Calculated properties

[r2SCAN+rVV10] α-cristobalite SiO2(101) with 4.9 single silanols per nm², band of the O-H stretch of hydrogen-bonded OH bonded to Si (one mode per cell) at the reacting site before the step O-HfCl3* + HCOOH → O-HfCl2(O2CH)* + HCl (earlier: HfCl4 binds at O-H and loses Cl as HCl), 1.6 nm² cell (remark: not checked against measurements): infrared intensity (per cell, field normal to the surface) = 110 km/mol
[rev-vdW-DF2] H2* → 2 H* on C2H5-precovered Ru(0001) (5.9 C2H5/nm²), lateral cell area: 1.02 nm² (remark: this method missed its lab check on clean surfaces' barriers; no saddle, as the path falls straight to the products; the top lies below the separated reactants or products): energy of the proposed path's top above the separately adsorbed products = 1.06 eV
[r2SCAN+rVV10] diamond(100)-(2×1), with one H on each dimer atom, after replacing 11.9 H per nm² by F, A = 1.01 nm² per surface cell (remark: this method missed its lab check on level shifts): highest occupied level of the slab's upper half (relative to vacuum) = -7.57 eV, lowest unoccupied level of the slab's upper half (relative to vacuum) = -2.31 eV
[r2SCAN ΔSCF on HSE06 geometries] Al2O3/cation-terminated In0.5Ga0.5As(001), Al atom (bonded to 3 O at 1.70 to 1.80 Å and 1 In at 2.79 Å; 1.9 Å from the defect's centre; 2.6 Å into the amorphous Al2O3 from the interface) at an O vacancy (charge 0; 0.8 Å into the amorphous Al2O3 from the interface) in a stack (remark: atoms' shifts narrowly missed their lab check; one small model of the interface; the alloy is an ordered stand-in; atoms move off their sites; the frozen core made Al's shifts 12% off in test molecules): core-level Al 2p binding-energy shift (relative to the same atom without the defect) = -0.65 eV
[r2SCAN+rVV10 on rev-vdW-DF2 geometries] clean TiO2 anatase (101), ordered monolayer of the thiol C11H25NS (R-SH → RS* + H*, R = 11-aminoundecyl, H* on a surface anion) (remark: not checked against measurements; a small difference, which magnifies errors; at one density or more, protons moved, so the layer isn't quite the equation's product): reaction energy per added molecule (on going from 2.58 to 3.45 per nm², negative if favourable) = -1.5 eV, reaction energy per added molecule (on going from 3.45 to 5.17 per nm², negative if favourable) = -2.1 eV
[harmonic transition-state theory on rev-vdW-DF2] reaction SiH3N(CH3)2* → SiH2N(CH3)2* + H* on Si-terminated tetragonal WSi2(112) precovered with 4.8 CH3 per nm², lateral cell area: 1.24 nm² (remark: this method missed its lab check on clean surfaces' barriers; the surface itself rearranges; may be too fast, as any rise to the separated fragments isn't counted): log10 of the forward rate constant in s⁻¹ (200 °C) = -3.4, log10 of the forward rate constant in s⁻¹ (300 °C) = -1.0, log10 of the forward rate constant in s⁻¹ (400 °C) = 0.8, log10 of the reaction probability per collision from the gas (300 °C, if the layer doesn't block it) = -15.1
[DFT (r2SCAN)] amorphous 1:4:1 indium-gallium-zinc oxide, Ga atom (bonded to 5 O; 3.45 Å from the defect) at an O vacancy holding two H (charge 0; as two H on metals; the missing O was bonded to 1 In, 1 Ga and 1 Zn; nearest metals Ga at 1.7 Å, Zn at 2.1 Å, In at 2.3 Å, Ga at 3.3 Å and Ga at 3.7 Å) (remark: such values missed their lab check; a learned potential made the glass): quadrupole coupling C_Q of ⁷¹Ga = 8.0 MHz, field-gradient asymmetry η = 0.86
[LAK on r2SCAN geometries] amorphous In-Zn oxide (In:Zn = 1:2), O atom (bonded to 2 In and 2 Zn; 3.61 Å from the defect) at an O vacancy holding two H (charge +2; as one H on metal and a hydroxyl; the missing O was bonded to 2 In and 2 Zn; nearest metals In at 2.1 Å, Zn at 2.1 Å, Zn at 2.4 Å, In at 2.8 Å and Zn at 3.0 Å) (remark: such values missed their lab check; a learned potential made the glass): quadrupole coupling C_Q of ¹⁷O = -2.13 MHz
[DFT (r2SCAN)] Ta at the coincidence interface of Ir(111) with Ta-terminated WC-type TaN(0001), 1.02 nm² of interface per solute atom, surface cell ratio 16:13, relative rotation 13.9°, residual TaN strain 2.7% / 2.7% (remark: this method missed its lab check; an idealized interface, with no sites tried inside the TaN; the host has moments that may be an artifact; the conductor would break within itself first): Rice-Wang change in the work of separation per solute atom (negative if embrittling) (solute on the TaN fracture surface) = 3.23 eV, change in the work of separation per area (solute on the TaN fracture surface) = 0.51 J/m²
[ωB97M-V/SMD//B3LYP-D4] second intermediate in the aqueous cleavage of the Si-N bond of Si(SiH3)3-NHSiH3 (a cluster model of silicon-rich nitride) by F⁻, 3 further explicit waters, etchant at 1 mol/L, associative path; at this point: adduct: Si-N Wiberg bond order (bond to the leaving group) = 0.36, intrinsic atomic orbital charge on the central Si = 0.51 e, intrinsic atomic orbital charge on the leaving N = -0.98 e, Si-F Wiberg bond order (new bond) = 0.40
[rev-vdW-DF2] the reaction Si3H8* → SiH3SiH2* + SiH3* on Si-terminated TaSi2(10-12) precovered with 11.8 Si per nm², 1.53 nm² cell (remark: this method missed its lab check on clean surfaces' barriers): activation barrier from the adsorbed reactant = 0.97 eV, reverse activation barrier from the separately adsorbed products = 2.26 eV, energy of the transition state relative to the gas-phase reactant = 0.31 eV
[DFT (r2SCAN)] amorphous 1:3:2 indium-gallium-zinc oxide, Zn atom (neighbours O at 1.97, 1.97, 2.01 and 2.10 Å; nearest metal Ga at 3.11 Å; 3.7 Å from the defect) at an O vacancy with one H 3.9 Å away (charge 0; as H on metal; the missing O was bonded to 2 Ga and 1 Zn; the metals nearest to the vacant site are Zn at 1.4 Å, Ga at 1.9 Å, Ga at 2.3 Å, Zn at 3.1 Å and Zn at 3.7 Å) (remark: a learned potential made the glass; this form is never the stable one in HSE06): net s spin on the atom (in its PAW sphere) = 0.003 electrons, net p spin on the atom (in its PAW sphere) = 0.004 electrons, net d spin on the atom (in its PAW sphere) = 0.003 electrons
[LAK on r2SCAN geometries] amorphous indium gallium oxide with an atomic In:Ga ratio of 2:1, In atom (bonded to 6 O; 3.01 Å from the defect) at an O vacancy with one H 4.3 Å away (charge -1; as H on metal; the missing O was bonded to 2 In and 1 Ga; the metals nearest to the vacant site are In at 1.8 Å, In at 2.0 Å, In at 2.2 Å, In at 2.3 Å and In at 3.8 Å) (remark: such values missed their lab check, which had only other elements; a learned potential made the glass; it may ionize in a larger cell; metals trap two of the electrons, and in HSE06 such forms are almost never as stable as charge +1): quadrupole coupling C_Q of ¹¹⁵In = -235 MHz
[RPBE on r2SCAN geometries] TaC in Fm-3m, Sb migration by the vacancy mechanism, on C's site, paired with a vacancy of C (remark: the same calculation in r2SCAN missed its lab check; may not be converged with the cell's size): activation energy of diffusion at a fixed vacancy concentration = 3.23 eV
[HSE06-D3//r2SCAN+rVV10] ZrCl4 on AlN(0001) where each top Al atom carries either OH (three in four) or H2O (one in four), molecular adsorption, coverage 1.00 nm⁻² (remark: not checked against measurements; partly dissociated, with a bond stretched by over 18%; the slab has an unscreened polarization field; the surface is metastable, as it has a lower form; a bond of the surface opens): adsorption energy (negative if bound) = -2.37 eV
[rev-vdW-DF2] adsorbed cyclo-CCCH2CH2CH(O)CCH2CH on the (100) surface of iridium: net Bader charge on the adsorbate = -0.93 e, work function change on adsorption (one adsorbate per 1.19 nm²) = -1.09 eV, highest harmonic wavenumber of the adsorbate = 3039 cm-1
[RPBE] indium(III) nitride (InN) in P63mc, hexagonal, hexagonal wurtzite, shear plane (0001), shear direction [2-1-10], cell otherwise free to deform: true shear stress (at 1.4% shear strain) = 0.66 GPa, true shear stress (at 3.5% shear strain) = 1.63 GPa, true shear stress (at 7% shear strain) = 3.19 GPa, true shear stress (at 10.5% shear strain) = 4.65 GPa, true shear stress (at 14% shear strain) = 5.95 GPa, true shear stress (at 17.5% shear strain) = 7.04 GPa
[DFT (r2SCAN)] zinc(II) oxide (ZnO), N_O–S_O complex, charge +2, C1 symmetry, local vibrational mode: the 3rd highest of 4, mainly a stretch of Zn-S, in a phonon gap: share of the mode's kinetic energy (on the defect's S) = 0.63, share of the mode's kinetic energy (on a Zn 2.30 Å from the defect's S) = 0.12, share of the mode's kinetic energy (on the defect's N) = 0.11, angle of the motion from the c axis (for the defect's S) = 69 degrees
[DFT (r2SCAN)] monoclinic hafnium dioxide in P21/c, monoclinic, N_O–Ti_Hf complex, charge +3, on the O site with 3 Hf at 2.04 to 2.14 Å, atom: O with 1 N at 1.46 Å, 1 Ti at 1.97 Å and 2 Hf at 2.40 to 2.75 Å, 1.5 Å from the defect: Bader charge of O (ground state) = -0.84 e, change in the Bader charge of O (from the perfect crystal) = 0.45 e
[r2SCAN on HSE06 geometries] corundum (aluminium oxide), point defect W_i, charge +2, spin 1, about S6 symmetry, nucleus: Al with 6 O at 1.78 to 2.18 Å, 2.31 Å from the atom with the most spin, mean of 2 alike: quadrupole coupling eQVzz/h of ²⁷Al = -9.43 MHz, net spin on the atom (in its Voronoi cell) = 0.002 electrons
[rev-vdW-DF2] adsorbed H2 on RhAl(110) (mixed Al/Rh termination, I precoverage 4.9 nm⁻²), lateral cell area: 1.01 nm²: net Bader charge on the adsorbate = -0.01 e, work function change on adsorption = 0.03 eV, highest harmonic wavenumber of the adsorbate = 2409 cm-1
[HSE06-D3(BJ)//r2SCAN+rVV10] Si(100)-(2×1) surface with every surface dimer terminated by one Cl per atom, etch step (*Si)SiCl3 + *Si-Cl → *Si-*Si + SiCl4(g), where the two that stay were already bonded before the step (SiCl4 leaving, with a neighbour's Cl; once the site has reacted with 2 Cl2; Ge in place of one of the site's Si neighbours), A = 1.18 nm² per surface cell (remark: r2SCAN+rVV10 missed its lab check on desorption; a ligand bridges two atoms, which the equation doesn't show; includes the strain of a crowded layer; other bonds change too): reaction energy (to the separated products) = -0.54 eV
[harmonic transition-state theory on RPBE//rev-vdW-DF2] H abstraction from CH3CH(CH3)OH* forming CH3C(CH3)OH* and H* on Rh(111) functionalized with 1.9 acac per nm², 1.57 nm² cell, acac: acetylacetonate (remark: the barrier may be too high, as the path starts above the reactants' lowest state; any barrier to entering the layer is left out; may be too fast, as any rise to the separated fragments isn't counted): log10 of the reaction probability per collision from the gas (300 °C, if the layer doesn't block it) = -18.3
[hybrid DFT (HSE06)] hexagonal molybdenum(IV) telluride, point defect Co_Mo (remark: this charge state isn't settled): distance from the Co atom to its nearest neighbour, Te (charge -3) = 2.57 Å, displacement of the Co atom from the lattice site (charge -3) = 0.13 Å
[PBEsol on HSE06 geometries] monoclinic zirconium oxide, vanadium dopant on a zirconium site, charge -2, spin 3/2, about C1 symmetry, nucleus: V with 6 O at 2.05 to 2.30 Å, part of the defect and with the most spin (remark: not checked against measurements): quadrupole coupling eQVzz/h of ⁵¹V = 0.96 MHz
[r2SCAN+rVV10] isolated Mo adatom at a close-packed step edge of Ag(100) (remark: this method missed its lab check on barriers; the adatom is metastable, as it's lower once it enters or rearranges the surface): hopping barrier on the upper terrace = 0.448 eV, hopping barrier along the step's foot = 0.294 eV, barrier for descending the step by a hop, from its upper edge = 0.696 eV, Ehrlich-Schwoebel barrier by a hop (descent saddle less terrace saddle) = 0.314 eV, barrier for descending the step by exchange, from its upper edge = 0.439 eV, Ehrlich-Schwoebel barrier by exchange (descent saddle less terrace saddle) = 0.057 eV
[HSE06 on r2SCAN geometries] amorphous 5:1:3 indium-gallium-zinc oxide, In atom (neighbours O at 2.07, 2.10, 2.12, 2.15 and 2.29 Å; nearest metal In at 3.21 Å; 3.31 Å from the defect) at an O vacancy with one H 2.4 Å away (charge 0; as H on metal; the missing O was bonded to 2 In, 1 Ga and 1 Zn; the metals nearest to the vacant site are In at 2.0 Å, In at 2.0 Å, In at 2.6 Å, In at 3.3 Å and Ga at 3.5 Å) (remark: a learned potential made the glass; the structure isn't a minimum in HSE06; it may ionize in a larger cell; this form is never the stable one in HSE06): net s spin on the atom (in its PAW sphere) = 0.006 electrons, net p spin on the atom (in its PAW sphere) = 0.001 electrons, net d spin on the atom (in its PAW sphere) = 0.000 electrons
[RPBE] 2H-tungsten(IV) selenide in P63/mmc, hexagonal, Cl_Se–V_Se complex, 2H, expt. lattice, q = +1, defect point group C_3v: mean distance from Cl to 3 W neighbours (for the defect's Cl) = 2.437 Å
[DFT (r2SCAN)] wurtzite AlN with 8.33% Mg and 8.33% Ge on the cation sublattice, stress-free, single Al40Mg4Ge4N48 special quasirandom structure, collective polarization reversal through the hexagonal-BN-like intermediate (remark: not checked against measurements): switching barrier = 237.4 meV per formula unit, energy of the reversed state relative to the start, with the dopants left in place = 2.2 meV per formula unit, spontaneous polarization (half the charge switched along c) = 133.8 μC/cm²
[ωB97M-V/SMD//B3LYP-D4] aqueous-phase Zn–O bond scission by H3PO4 in the Zn(OH)(H2O)2–OGa(OH)2(H2O) cluster model of In-, Ga-, Zn- or Sn-based oxides (IGZO, ITO, etc.), 3 extra explicit H2O, [etchant] = 1 M, incoming ligand coordinates to the metal first (remark: this method missed its lab check; the metal has fewer neighbors than in many solids, so may react far more easily than its film; the metal may hold too few waters; ωB97M-V's barriers on metals are below measured ones; forms with a further bridge, which can be much lower, were left out): gas-phase electronic part of the Gibbs energy barrier at 25 °C = 16.0 kJ/mol, continuum solvation part of the Gibbs energy barrier at 25 °C = 12.0 kJ/mol, zero-point part of the Gibbs energy barrier at 25 °C = 0.3 kJ/mol, thermal enthalpy part of the Gibbs energy barrier at 25 °C = -6.1 kJ/mol, entropic (-TΔS) part of the Gibbs energy barrier at 25 °C = 11.4 kJ/mol
[DFT (r2SCAN)] bixbyite indium sesquioxide in Ia-3, cubic, point defect N_O, spin state with total moment 0 μB for defect charge +5 and 1 μB for defect charge +4 (remark: it has rearranged away from the named sites; an unsure charge correction; one charge would lose its carrier to a band; the same atoms are lower as another defect; the host itself traps this carrier about as well; this method missed its lab check): transition level above valence band (+5/+4) = -0.62 eV, transition level below conduction band (+5/+4) = 2.29 eV
[r2SCAN+rVV10] amorphous SiC:H with a hydrogen content of 42 at.% (simulation cell Si40C44H60), reaction Si-C + CH3OH → Si-OCH3 + H-C of one molecule with one Si-C bond, one 1.89 Å bond taken as typical, Si (attacked, 4 C neighbours) and C (leaving, 2 H and 2 Si neighbours at 105°, 107° and 115° to the bond), bare site before the molecule comes (remark: the glass is a bond-switching model): Bader charge of the attacked Si = 2.75 e, Bader charge of the leaving C = -1.40 e